Calculated properties

With r²SCAN on HSE06 geometries, we obtain for a pair made of a gold substitutional and a lithium interstitial defect in Si (charge -1, spin 1/2, about C1 symmetry, nucleus: Si with 3 Si at 2.32 to 2.36 Å, 1 Au at 2.41 Å and 1 Li at 2.69 Å, 3.81 Å from the atom with the most spin) a N↑ − N↓ in the atom's Voronoi cell of 0.066 electrons. With r²SCAN on HSE06 geometries, we obtain for Si on La's site next to a vacancy of La in hexagonal La2O3 (P-3m1) (charge -1, spin 1/2, about C1 symmetry, nucleus: La with 7 O at 2.35 to 2.99 Å, 4.15 Å from the atom with the most spin) (remark: this charge is never the stable one) a N↑ − N↓ in the atom's Voronoi cell of 0.001 electrons. Calculations on a ruthenium-for-aluminum substitution in AlN (charge -2, spin 3/2, about C3v symmetry, nucleus: Ru with 4 N at 2.16 to 2.21 Å, part of the defect and with the most spin) with DD-PBE0 on HSE06 geometries yield a N↑ − N↓ in the atom's Voronoi cell of 2.259 electrons. Calculations on a pair made of a lanthanum-for-hafnium substitution and a magnesium-for-hafnium substitution in o-HfO2 (#29) (charge 0, spin 1/2, about C1 symmetry, nucleus: Hf with 7 O at 2.05 to 2.22 Å, 2.17 Å from the atom with the most spin) with r²SCAN on HSE06 geometries (remark: the electron may be partly the host's own) yield a N↑ − N↓ in the atom's Voronoi cell of -0.013 electrons. With hybrid DFT (HSE06), we obtain for Se on O's site in monoclinic ZrO2 (P21/c) (charge +1, spin 1/2, on the O site with 3 Zr at a mean 2.09 Å, about C1 symmetry, nucleus: Se with 2 O at 2.42 to 2.58 Å and 4 Zr at 2.52 to 2.95 Å, part of the defect and with the most spin) (remark: this charge is never the stable one) a N↑ − N↓ in the atom's Voronoi cell of 0.538 electrons, a PAW-sphere s spin population of the atom of 0.008 electrons, a Np↑ − Np↓ in the atom's PAW sphere of 0.381 electrons and a d-orbital spin population in the atom's PAW sphere of 0.005 electrons. Calculations on a pair made of an aluminum-for-hafnium substitution and a titanium-for-hafnium substitution in ordered Hf0.5Zr0.5O2 (#7) (polar orthorhombic phase, Hf and Zr in alternate (001) planes, charge 0, spin 1/2, about C1 symmetry, nucleus: Hf with 7 O at 2.05 to 2.30 Å, 3.61 Å from the atom with the most spin) with DD-PBE0 on HSE06 geometries (remark: a lower, rearranged state exists) yield a N↑ − N↓ in the atom's Voronoi cell of 0.000 electrons. Calculations on a pair made of a gallium substitutional and a nitrogen substitutional in Ge (at the measured lattice, charge -1, spin 1/2, about C3v symmetry, nucleus: Ge with 4 Ge at 2.45 to 2.46 Å, 9.67 Å from the atom with the most spin, mean of 3 alike) with DD-PBE0 on HSE06 geometries (remark: the cell is far too small for this state; sensitive to the k-mesh) yield a N↑ − N↓ in the atom's Voronoi cell of 0.005 electrons. With PBEsol on HSE06 geometries, we obtain for a pair made of a cadmium-for-gallium substitution and a magnesium-for-gallium substitution in GaP (charge -1, spin 1/2, about Cs symmetry, nucleus: P with 2 Ga at 2.30 to 2.31 Å, 1 Mg at 2.49 Å and 1 Cd at 2.52 Å, with the most spin) a N↑ − N↓ in the atom's Voronoi cell of 0.213 electrons. Calculations on a pair made of an aluminum substitutional and an oxygen substitutional in C (#227) (charge -2, spin 1/2, about C1 symmetry, nucleus: C with 4 C at 1.53 to 1.55 Å, 2.31 Å from the atom with the most spin) with r²SCAN on HSE06 geometries yield a N↑ − N↓ in the atom's Voronoi cell of 0.046 electrons. With r²SCAN on HSE06 geometries, we obtain for a pair made of an oxygen-for-arsenic substitution and a silicon-for-arsenic substitution in GaAs (charge -1, spin 1/2, about C1 symmetry, nucleus: Ga with 4 As at 2.45 to 2.46 Å, 4.05 Å from the atom with the most spin, the lower in isotropic coupling's size of 2 such) (remark: this charge is never the stable one) a N↑ − N↓ in the atom's Voronoi cell of 0.025 electrons. With PBEsol on HSE06 geometries, we obtain for a pair made of an indium-for-gallium substitution and a manganese-for-gallium substitution in GaN (charge -1, spin 5/2, about Cs symmetry, nucleus: Mn with 4 N at 2.06 to 2.07 Å, part of the defect and with the most spin) a N↑ − N↓ in the atom's Voronoi cell of 4.332 electrons. With PBEsol on HSE06 geometries, we obtain for La on Hf's site in HfSiO4 (I41/amd) (charge 0, spin 1/2, about C1 symmetry, nucleus: Si with 4 O at 1.61 to 1.66 Å, 2.85 Å from the atom with the most spin) (remark: the defect's images may have set the spin's place) a N↑ − N↓ in the atom's Voronoi cell of -0.002 electrons. With hybrid DFT (HSE06), we obtain for a molybdenum-for-gallium substitution in β-Ga2O3 (charge +2, spin 1/2, on the Ga site with 6 O at a mean 2.00 Å, about Cs symmetry, nucleus: Mo with 6 O at 1.90 to 2.09 Å, part of the defect and with the most spin) a N↑ − N↓ in the atom's Voronoi cell of 0.817 electrons, a PAW-sphere s spin population of the atom of 0.004 electrons, a d-orbital spin population in the atom's PAW sphere of 0.767 electrons and a f component of the site's PAW-sphere spin magnetisation of 0.001 electrons. Calculations on vanadium (V, which isn't a vacancy) on Si's site next to interstitial F in 4H-SiC (P63mc) (4H polytype, charge +1, spin 1/2, on the quasi-cubic site of Si, about C1 symmetry, nucleus: C with 3 Si at 1.87 to 1.88 Å and 1 V at 1.91 Å, 1.91 Å from the atom with the most spin) with r²SCAN on HSE06 geometries yield a N↑ − N↓ in the atom's Voronoi cell of -0.039 electrons. Calculations on Si on N's site next to Ti on Si's site in beta-Si3N4 (P63/m) (charge 0, spin 1/2, on the N site with 3 Si at a mean 1.73 Å, about Cs symmetry, nucleus: Si with 4 N at 1.72 to 1.73 Å, 3.53 Å from the atom with the most spin, mean of 2 alike) with PBEsol on HSE06 geometries yield a N↑ − N↓ in the atom's Voronoi cell of 0.006 electrons. Calculations on a pair made of a phosphorus-for-silicon substitution and a hydrogen interstitial defect in zircon (ZrSiO4) (charge -1, spin 1/2, about C1 symmetry, nucleus: O with 1 Si at 1.61 Å and 2 Zr at 2.20 to 2.22 Å, 2.22 Å from the atom with the most spin) with r²SCAN on HSE06 geometries (remark: this charge is never the stable one) yield a N↑ − N↓ in the atom's Voronoi cell of 0.028 electrons.